Calculated properties

Task: estimate the rev-vdW-DF2 result for N$_2$H$_4$* on Cl-precovered Mo(110), 5.3 Cl nm⁻² (surface cell area 1.12 nm²).
Answer: closest N(ads)–Mo(surf) contact 2.28 Å, adsorbate N–H bond length 1.03 Å and nitrogen–nitrogen bond length in the adsorbate 1.48 Å